Computed values

At the DFT-HSE06 level, the Si_{Hf}–Ti_{Hf} center in zircon-type HfSiO4 (ground-state structure at each charge state q) (remark: not checked against measurements) shows a change in defect formation energy at +1.5% volumetric strain under hydrostatic deformation, charge state 0 of 286 meV, an E_form(ε_biax = +2%) − E_form(ε_biax = 0), (001) plane, q = 0 of 689 meV, a change in defect formation energy at -1% strain under uniaxial stress along [100] for charge state 0, most favorable orientation of -270 meV and a change in defect formation energy at +1% strain under uniaxial stress along [100] for charge state 0, most favorable orientation of 142 meV.